Simulation summary

Within r²SCAN, a free-standing 1.16 nm thick (100) film of Ir in Fm-3m (6 atomic layers, with 6.7 H atoms/nm² adsorbed in an ordered layer on the top face) is found to have a height of H above the film's highest atom of 1.16 Å and a shortest distance from adsorbed H to Ir of 1.79 Å.